First-principles data

When monoclinic Mo2HfTaC2N2 [C2/m, #12] is calculated with optPBE-vdW (remark: doubtful: it includes the strain energy of another functional's geometry), the E_f is -0.64 eV per atom. We ran r2SCAN meta-GGA on V substituting for Si in ZrSiO4 [I41/amd] (1 in 8) and found that its substitution energy E_sub is 2.25 eV. We ran HSE06 hybrid DFT on the Sn_Hf defect in rock salt hafnium(IV) carbide (substitution level 1/16) (remark: doubtful: it includes the strain energy of another functional's geometry) and found that its substitution energy E_sub is 6.22 eV. When Hf13Re2Te10 [C2/m] (middle pair) is calculated with TM, the N(E) within ~0.4 eV of EF is 0.471 states/eV per atom. We ran HSE06 hybrid DFT on orthorhombic ordered InP0.5As0.5 [Pmn21, #31] and found that its lattice parameter a is 4.246 Å, its unit-cell parameter b is 17.00 Å, its lattice parameter c is 5.995 Å, its density is 5.150 g/cm3, its average distance from each atom to its closest neighbor is 2.584 Å and its separation of the closest pair of atoms is 2.559 Å. When tetragonal BaAuIn2Ge (barium gold indium germanide) [I4mm, #107] is calculated with HSE06 hybrid DFT, the N(E) within ~0.4 eV of EF is 0.284 states/eV per atom. We ran r2SCAN meta-GGA on Mn6InGa3Al2 [Cm] and found that its average volume per atom is 14.6 Å^3/atom. When the (001) surface plane of tetragonal MnCo4Ge6 (manganese cobalt germanide) [I-42m, #121] (film thickness 8.5 Å) is calculated with DFT (PBEsol), the surface energy σ is 1.69 J/m2. When the (110) surface plane of orthorhombic K2Pd3Se4 (potassium palladium selenide) [Fmmm, #69] (film thickness 10.9 Å) is calculated with HISS, the calculated electronic band gap is 0.00 eV. When the V_Sc^× defect (next to 2 Ge, 10 Sc and 3 Te) in hexagonal Sc10Ge3Te3 [P-62m, #189] (32-atom host supercell) is calculated with DFT (PBEsol), the N(E) within ~0.4 eV of EF is 0.878 states/eV per atom. When Al3InSbTe3 [Immm] is calculated with PET-MAD-S 1.6 (machine-learned potential), the incompressibility is 59 GPa. When the Ca_Ni defect in rhombohedral NiO (nickelous oxide) [R-3m, #166] (substitution level 1/14) is calculated with DFT (PBEsol), the lattice parameter a is 2.946 Å, the lattice parameter c is 7.188 Å, the average distance from the dopant site to its 6 nearest neighbors is 2.238 Å and the ΔV_atom/V_atom is 2.982 %. We ran r2SCAN meta-GGA on Sn substituting for Pd in Pd6S [P-31c] (1 in 36) (remark: doubtful: a label or description may not fit the structure that was computed) and found that its mean distance between the dopant and the closest atom is 2.699 Å. When orthorhombic Mn5B2Ge [Fmmm, #69] is calculated with r2SCAN meta-GGA, the N(E) within ~0.4 eV of EF is 0.514 states/eV per atom, the spin polarization near the Fermi level is 24.24 % and the maximum spin magnetic moment on a single atom is 2.751 μB. We ran HSE06 hybrid DFT on the (110) surface of RhCu4Al5 [P4/m] (4.6 Å film) (remark: doubtful: it includes the strain energy of another functional's geometry) and found that its surface energy σ is 1.51 J/m2. When tetragonal Rh-In-Sn compound Rh2InSn(100) [I4/mmm, #139] (film thickness 6.5 Å) is calculated with DFT (PBEsol), the WF is 4.60 eV. We ran optPBE-vdW on cubic V4SbSe8(001) [F-43m, #216] (film thickness 10.2 Å) and found that its N(E) within ~0.2 eV of EF is 0.430 states/eV per atom, its spin polarization near the Fermi level is 73.64 % and its maximum spin magnetic moment on a single atom is 1.854 μB. When tetragonal Mn-Co compound Mn2Co(001) [I41/amd, #141] (film thickness 5.2 Å) is calculated with DFT (PBEsol) (remark: not the ground state; doubtful), the calculated electronic band gap is 0.00 eV. When K2Al2Se3S [P1] is calculated with r2SCAN meta-GGA, the reciprocal of the direction-averaged inverse hole effective mass is 1.458 m_0, the median energy of optical excitations is 7.060 eV and the KAlS2–KAlSe2 mixing energy (C2/c endmembers as reference) is 1.465 meV per atom. We ran HISS on monoclinic Ag-In compound Ag2In3(100) [C2/m, #12] (film thickness 9.0 Å) (remark: doubtful) and found that its N(E) within ~0.2 eV of EF is 0.325 states/eV per atom. When orthorhombic InAu2Sb (indium gold antimonide) [Pmmn, #59] is calculated with DFT (PBEsol), the lattice parameter a is 4.383 Å, the unit-cell parameter b is 5.517 Å, the lattice parameter c is 7.426 Å, the density is 11.66 g/cm3, the average distance from each atom to its closest neighbor is 2.790 Å and the separation of the closest pair of atoms is 2.734 Å. We ran optB88-vdW on the I_S defect in 1T-titanium disulphide (substitution level 1/18) and found that its calculated energy separation between the highest filled and lowest empty states is 0.000 eV. We ran r2SCAN meta-GGA on the (100) surface plane of orthorhombic Pb4SnTe5 (lead tin telluride) [Immm, #71] (film thickness 4.5 Å) and found that its surface energy σ is 0.19 J/m2. When the (001) surface plane of tetragonal Sr2TcO4 (strontium technetium oxide) [I4/mmm, #139] (film thickness 6.4 Å) is calculated with DFT-LDA, the N(E) within ~0.2 eV of EF is 0.363 states/eV per atom.